At the TASK level, substitutional N on an O site with added H near the amorphous HfO2/amorphous InGaZn4O7 interface (2.7 Å deep in a-InGaZn4O7, measured from interface 1) (remark: one site in one model; the passivant doesn't stay bonded at the defect; includes a wider rearrangement of the stack; an unsure charge correction; its depth differs with its charge; the same calculation in HSE06 missed its lab check) shows a Fermi level above the amorphous InGaZn4O7 VBM at which charge states +5 and 0 have equal formation energy of 1.09 eV.
At the HSE06 (relaxed in HSE06) + transition-state theory with r2SCAN prefactors level, V_O defect in amorphous In-Ga-Sn oxide, In/Ga/Sn = 4/1/1 (averaged over sites) (remark: a learned potential made the glass; not checked against measurements; leaves out hops that are too fast for the theory, which lowers the mean) shows a log10(rate/s⁻¹) at T = 100 °C, vacancy migration by the lowest-barrier single hop, charge +2 of 3.3, a log10(rate/s⁻¹) at T = 250 °C, vacancy migration by the lowest-barrier single hop, charge +2 of 6.1 and a log10(rate/s⁻¹) at T = 400 °C, vacancy migration by the lowest-barrier single hop, charge +2 of 7.6.
At the PBE0-D3(BJ)/SMD//B3LYP-D4 with 12 explicit outer waters level, the dissociation of [Ca(C4H5O6)(H2O)7]⁺ into [Ca(C4H4O6)(H2O)5], 2 H2O and H⁺ in aqueous solution (ligand, in any protonation state: L-tartrate) (remark: the same calculation in ωB97M-V/SMD missed its lab check; the method's mean absolute error on like measurements is 2.2 log units) shows a −log Ka at 25 °C of -3.8.
At the r2SCAN+rVV10 level, tetragonal (P42/nmc) Hf0.5Zr0.5O2 with Ta on 12.5% of the cation sites and N on 6.25% of the anion sites (stress-free, one quasi-random Hf14Zr14Ta4O60N4 cell) (remark: the tetragonal cell is distorted, and is tetragonal only on average; the atoms moved further after the cell was relaxed, which leaves some stress) shows a mean Bader net atomic charge on tantalum of 2.90 e, a mean Bader net atomic charge on hafnium of 2.72 e, a mean Bader net atomic charge on zirconium of 2.69 e, a mean Bader net atomic charge on oxygen of -1.35 e and a mean Bader net atomic charge on nitrogen of -1.63 e.
According to ωB97M-V/SMD//B3LYP-D4, the second transition state in the aqueous cleavage of the Si-O bond of SiF3-OAl(OH)3⁻ (a cluster model of a silicate of Al) by H3PO4 (3 further explicit waters, etchant at 1 mol/L, associative path; at this point: H transfer) has a Si-O Wiberg bond order (bond to the leaving group) of 0.66, a q_IAO(central Si) of 2.02 e and a partial charge on the leaving oxygen from intrinsic atomic orbital analysis of -0.97 e.
According to r2SCAN+rVV10, the band of the skeletal bend at Mo bonded to Cl and four O (mixed with the skeletal bend at Ga bonded to Cl and three O; one mode per cell) at the reacting site after the step MoO2Cl2 → MoO2Cl* + Cl* on bare β-Ga2O3(010) (1.4 nm² cell) (remark: such values missed their lab check in r2SCAN+rVV10; other bonds also changed, which the equation doesn't show; the product may have lower forms; less sure, as it couples to atoms that were held) has a harmonic frequency of 452 cm-1.
At the one-shot HSE06 on r2SCAN+rVV10 orbitals and geometries level, a free-standing (101) film of 6 cation layers cut from tetragonal (P42/nmc) ZrO2 (indexed on a 3.6 × 3.6 × 5.2 Å cell, with 2 H2O taken up on each face, doped with 2 Y for Zr and 1 O vacancy per 45 Å² cell, dopants in the outermost cation layer) (remark: not checked against measurements; sensitive to the arrangement of H; the k-mesh can miss a band edge) shows an ionization energy (IE) on the side nearer the dopant atoms of 6.49 eV, an ionization energy (IE) on the side opposite the dopants of 7.69 eV, an electron affinity Eea of the film face nearer the dopant atoms of 0.81 eV, an EEA at the face opposite the dopant side of 2.01 eV and a theoretical E_gap (counting any surface states) of 5.68 eV.
According to RPBE, Ni2Si (Pnma, no. 62) (structure type Co2Si, lattice parameters b < a < c, [100] tensile test under uniaxial stress conditions) (remark: not checked against measurements) has an engineering tensile strain at peak stress of 6.2 %.
At the optB88-vdW//rev-vdW-DF2 level, cleavage of MoOCl4* into MoOCl3* + Cl* on a tetragonal MoSi2(112) slab terminated by Si and pre-covered by 6.5 CH3 per nm² (periodic surface cell of 1.24 square nanometres) (remark: the same calculation in rev-vdW-DF2 missed its lab check on clean surfaces' barriers; the layer has a lower arrangement that the search missed; the barrier may be too high, as the path starts above the reactants' lowest state; the surface itself rearranges; the layer rearranges into a higher form than its reference, and a lower one may exist; may include a further rebuilding of the surface; any barrier to entering the layer is left out) shows a transition-state energy relative to the gas-phase reactant of -1.07 eV.
According to r²SCAN, the 13 O atoms (those within 4 Å of the defect) at an O vacancy (charge 0; the missing O was bonded to 1 In and 2 Ga; nearest metals In at 1.3 Å, Ga at 1.8 Å, Ga at 2.4 Å, In at 3.3 Å and Zn at 3.5 Å) in amorphous In-Ga-Zn oxide (In:Ga:Zn = 2:3:1) (remark: not checked against measurements; a learned potential made the glass) has a mean O 1s binding energy shift in the initial-state approximation, relative to the same atoms without the defect of 0.07 eV.
At the PBEsol + Kubo-Greenwood level, randomly placed interstitial N atoms in CoSi (P213) (3.1 per 100 lattice sites, begun with parallel moments, atoms at rest, averaged over directions, two spin channels in parallel) (remark: not checked against measurements; spin mixing could raise it; unreliable and perhaps mostly an artifact, as the method gives even the perfect crystal a sizable resistivity; the host has few or slow carriers, so it may be off severalfold) shows a residual resistivity ρ0 of 383 uOhm cm and a residual resistivity per unit defect concentration of 120 μΩ cm per % of sites.
At the r2SCAN-D4/SMD//B3LYP-D4 level, water-induced Si–O bond scission in aqueous Si(OSiH3)F2-OSiH3 (a molecular model of SiO2) (in neat water with 6 additional explicit waters, associative route) (remark: this method missed its lab check) shows a largest free energy barrier at 25 °C measured from the reactants or any preceding minimum of 39.1 kJ/mol and a common logarithm of the transition-state theory (TST) rate per bond per second in pure water at 25 °C of 5.9.
According to r2SCAN+rVV10, an m-Hf0.5Zr0.5O2 (001) slab in vacuum (P21/c, 6 cation layers) (Hf–Zr plane-alternated film, 2×1 periodicity, bare, 1 Ca_Hf and 1 V_O per cell of area 53 Å², dopants in the middle layers) (remark: not checked against measurements; its sign can depend on which middle layer the dopants took) has a Δ(ΔE_vac) on doping (higher minus lower vacuum-level face of the undoped film) of 0.36 eV.
According to LC-ωPBE-D3(BJ)/SMD//B3LYP-D4, water-induced Y–O bond scission in aqueous Y(OH)2(H2O)-OY(OH)2(H2O) (a molecular model of Y2O3) (pure-water hydrolysis, 3 explicit water molecules added) (remark: this method missed its lab check; the change with temperature is unreliable; the metal has fewer neighbors than in many solids, so may react far more easily than its film; the metal may hold too few waters; ωB97M-V's barriers on metals are below measured ones; forms with a further bridge, which can be much lower, were left out) has a common logarithm of the transition-state theory (TST) rate per bond per second in pure water at 80 °C of 7.2 and a common logarithm of the transition-state theory (TST) rate per bond per second in pure water at 160 °C of 8.0.
According to r2SCAN with HSE06 band edges, the Cr_i defect in Si2CN4 (Aea2, no. 41) (remark: a lower state may be missing; a charge may not be stable; a further charge may be stable; the carriers may be the host's own) has a highest stable charge state of 3 e and a lower end of the stable charge-state range of -4 e.
According to rev-vdW-DF2, the surface reaction CH3CHCHC_ads → CH3CCHC_ads + H_ads on single-crystal Rh(100) (remark: this method missed its lab check) has an activation barrier relative to the adsorbed reactant of 0.75 eV.